compound & space group & case & functional & magnetic-ion contribution to the states at the poorer edge of the DMFT gap (0 if there is no gap or a wide band sets it) [%] \\
\hline
vanadium antimonide V$_{2}$Sb & I4/mmm & double counting: fixed, kelvin: 600 & PBEsol+DMFT at 600 K with a fixed double counting & 0.0 \\
1T-TiCl$_{2}$ & - & double counting: following, kelvin: 600 & PBEsol+DMFT at 600 K & 93 \\